First-principles data

| Compound | Symmetry | System | Theory | Remark | Result |
|---|---|---|---|---|---|
| RbVOCl4 | C2, monoclinic | - | r²SCAN+D3(BJ) | - | volumetric mass density 2.892 g/cm^3; mean nearest-neighbour (NN) spacing 2.219 Å; cell parameter a 11.18 Å; lattice angle β of the conventional cell 109.7 deg; d_avg (Cl site to first-shell neighbours) 2.265 Å |
| Pt3AgIn2 | P4/mmm | - | r2SCAN meta-GGA | - | volumetric mass density 14.87 g/cm^3; mean nearest-neighbour (NN) spacing 2.812 Å; cell parameter a 3.034 Å; mean bond length between the In site and its 12 nearest neighbours 2.898 Å |
| Mn4PdPt | Amm2, orthorhombic | - | DFT (PBEsol) | doubtful | volumetric mass density 11.44 g/cm^3; mean nearest-neighbour (NN) spacing 2.499 Å; cell parameter a 4.235 Å; b-axis length 2.639 Å; c 13.54 Å; mean bond length between the Pt site and its 12 nearest neighbours 2.662 Å |
| V2In2C | P63/mmc, hexagonal | - | DFT (PBEsol) | - | volumetric mass density 7.522 g/cm^3; mean nearest-neighbour (NN) spacing 2.348 Å; cell parameter a 3.052 Å; c 18.80 Å; mean bond length between the V site and its 3 nearest neighbours 2.033 Å |
| MgCoFe2B | P4/mmm, tetragonal | - | r2SCAN meta-GGA | - | volumetric mass density 5.707 g/cm^3; mean nearest-neighbour (NN) spacing 2.113 Å; cell parameter a 3.932 Å; c 3.872 Å; mean bond length between the Fe site and its 2 nearest neighbours 1.966 Å |
| Sr2HfNiO6 | P4/mmm, tetragonal | P4/mmm order with 67% unlike pairs | r2SCAN meta-GGA | - | volumetric mass density 6.913 g/cm^3; mean nearest-neighbour (NN) spacing 2.082 Å |
| CsRbSnI6 | P4/nmm, tetragonal | - | DFT (PBEsol) | - | volumetric mass density 4.796 g/cm^3; mean nearest-neighbour (NN) spacing 3.134 Å; cell parameter a 8.174 Å; c 11.38 Å |
| FePdNi | Ama2, orthorhombic | - | DFT (PBEsol) | - | volumetric mass density 9.960 g/cm^3; mean nearest-neighbour (NN) spacing 2.471 Å; cell parameter a 4.220 Å; b-axis length 4.344 Å; c 8.038 Å; minimum pair distance r_min around Pd sites 2.555 Å |